Within r2SCAN meta-GGA, one F atom captured by the Ta monovacancy in hexagonal TaB$_{2}$ (tantalum diboride) (P6/mmm, #191) (F adjacent to 1 B, with B of the host shifted off the regular lattice sites) (remark: the real crystal is probably full of vacancies, unlike this ideal one) is found to have a shortest F-B interatomic distance of 1.37 Å, a F–vacancy distance (vacancy on the nearest ideal Ta site) of 0.03 Å and a distance from F to the nearest B vacancy of 2.4 Å.